Simulation summary

Ca2Cu3TaO6 (C2/m) was studied in the study of doping limits (r2SCAN, against HSE06's band edges), where its p-type Fermi-level pinning energy above the valence-band maximum equals -0.23 eV and its n-type dopability limit below the conduction-band minimum (CBM) equals 1.38 eV.

ordered In0.8Ga0.2As (I-4) was studied in the study of doping limits (r2SCAN, against HSE06's band edges), where its p-type Fermi-level pinning energy above the valence-band maximum equals -0.57 eV and its n-type dopability limit below the conduction-band minimum (CBM) equals -1.12 eV.

Within the study of doping limits (r2SCAN+rVV10, against HSE06's band edges), ScDyS3 (Pnma) is found to have a p-type Fermi-level pinning energy above the valence-band maximum of -0.25 eV and an n-type dopability limit below the conduction-band minimum (CBM) of 0.21 eV.

TaAuNa2O4 (C2/c) was studied in the study of doping limits (r2SCAN, against HSE06's band edges), where its p-type Fermi-level pinning energy above the valence-band maximum equals -1.35 eV and its n-type dopability limit below the conduction-band minimum (CBM) equals 2.66 eV.